Simulation summary

orthorhombic Cu5CsSe3 (100) surface (Pmma), 19.8 Å film by DFT-r2SCAN → electron affinity χ 4.14 eV
Ti2ZrSe6, neutral vacant Ti site (VTi) in a sheet, 27-atom cell by AM05 (remark: doubtful) → electron affinity χ 5.11 eV
monoclinic LaTaO4 (P21/c), (001) surface, 3.8 Å film by r²SCAN+rVV10 → electron affinity χ 1.44 eV
orthorhombic TlGeI3 (010) surface (Pnma), 6.5 Å film by sX-LDA → electron affinity χ 3.99 eV
rhombohedral BiCsSTe (11-20) surface (R3m), 6.5 Å film by DFT-HSE06 → electron affinity χ 3.20 eV
monoclinic Cd5STe4 (010) surface (Cm), 6.8 Å film by DFT-HSE06 → electron affinity χ 3.55 eV
tetragonal PbClI (100) surface (P4/nmm), 11.8 Å film by DFT-r2SCAN → electron affinity χ 3.98 eV
MgHgS2 (Pna21), (010) surface, 12.2 Å film by DFT-HSE06 → electron affinity χ 3.97 eV